Calculated properties

r2SCAN on r2SCAN+rVV10 geometries predicts that 2H-WSe2 (P63/mmc) with a substitutional Re_W density of 6.7×10²⁰ cm⁻³ (4.17% of the W sublattice) (bulk layered crystal, periodic array of neutral dopants, at the undoped r2SCAN+rVV10 lattice, site symmetry mm2, no spin-orbit coupling) (remark: not checked against measurements; another form is close in energy, and other methods may prefer it; one dopant per cell can't show mixed charge states) has a number of free carriers per dopant atom in the host bands of 0.00.
scalar-relativistic MP2 predicts that a free pair of neutral neon and manganese atoms (lowest electronic state found, spin-unrestricted) (remark: unlike r2SCAN's) has a twice the total spin projection (2S_z) at 0.9 Å of 3 and a twice the total spin projection (2S_z) at 1.3 Å of 5.